{"compound": "hydroxylated monoclinic HfO2(-111), with 2.3 terminal OH and 2.3 bridging OH per nm²", "system": "surface Hf atom (bonded to 6 O, and to O of the adsorbate; 1.6 Å below the adsorbate-free surface's top heavy atom) beside the adsorbed product of the step Ru(chd)(CO)3 → Ru(chd)(CO)2* + CO (chd = 1,3-cyclohexadiene), coverage 0.76 per nm²", "method": "r²SCAN+rVV10", "remark": "the product may have lower forms", "shortest bond length Hf-O [Å]": 2.04, "longest bond length Hf-O [Å]": 2.23, "bond length Hf-O (to the adsorbate) [Å]": 2.41}